DFT results

| Compound | Case | Functional | Remark | log10(net TOF / s⁻¹) at 150 °C, without competing reactions | log10(net TOF / s⁻¹) at 250 °C, without competing reactions | log10(net TOF / s⁻¹) at 350 °C, without competing reactions |
|---|---|---|---|---|---|---|
| amorphous SiO2 with 4.1 OH per nm² | reaction Ru(tmm)(CO)3 → Ru(tmm)(CO)2* + CO (Ru(tmm)(CO)3 = tricarbonyl(trimethylenemethane)ruthenium) at a full inhibitor layer of trimethoxy(phenyl)silane (bound by SiPh(OMe)3 + H* → SiC8H11O2* + CH4O; 2.1 per nm²), 1.45 nm² cell, gas at 10 Pa | transition-state theory on rev-vdW-DF2//r2SCAN+rVV10 | not checked against measurements; one patch of a glass that a learned potential made; the slab has a lower form; with estimated vibrations | -27.0 | -22.2 | -18.9 |